Simulation summary

| crystal | space group | case | theory | remark | highest zone-center phonon frequency [cm⁻¹] |
|---|---|---|---|---|---|
| V3Cu2 | I4/mmm | at 4 GPa | DFT-PBEsol | without LO-TO splitting | 327 |